compound	symmetry	system	functional	result
H8TiN2F6	P-3m1	under 2 GPa	rev-vdW-DF2	computed Eg^dir 4.844 eV
YCoIn5	P4/mmm	-	GGA-PBEsol	enthalpy of formation -0.31 eV/atom